DFT results

HSE gives a S substitutional on O in monoclinic hafnium oxide (#14) (charge +1, spin 1/2, on the O site with 3 Hf at a mean 2.08 Å, about C1 symmetry, nucleus: O with 4 Hf at 2.13 to 2.29 Å, 2.92 Å from the atom with the most spin) (remark: this charge is never the stable one) a ¹⁷O isotropic hyperfine coupling constant of -6.39 MHz, a uniaxial hyperfine constant b of the oxygen-17 nucleus (A∥ = a + 2b) of -2.38 MHz, a ¹⁷O quadrupolar coupling constant CQ of -0.91 MHz, an asymmetry parameter of the electric-field-gradient (EFG) tensor of 0.68, an integrated spin magnetization in the atom's Voronoi volume of 0.014 electrons and an atomic s spin population ρs (PAW sphere) of 0.001 electrons. r2SCAN on HSE06 geometries gives a H–H defect pair (Hᵢ–Hᵢ) in alpha-quartz silica (charge -1, spin 1/2, about C2 symmetry, nucleus: O with 2 Si at 1.61 Å, 3.07 Å from the atom with the most spin, mean of 2 alike) (remark: this charge is never the stable one; in a test radical the isotropic part was over 25% off the all-electron value) a ¹⁷O isotropic hyperfine coupling constant of -1.52 MHz and a uniaxial hyperfine constant b of the oxygen-17 nucleus (A∥ = a + 2b) of -0.69 MHz.